| crystal | system | theory | H–N bond length at the defect [Å] | H...N separation between the hydrogen of the defect and the closest acceptor it points towards [Å] | ⟨d(B–N)⟩ over 3 N neighbors of the defect B [Å] |
|---|---|---|---|---|---|
| wurtzite GaN | B-H pair (B_Ga–H_i), defect charge +1, Cs point symmetry | PBEsol at r²SCAN's lattice | 1.027 | 2.367 | 1.526 |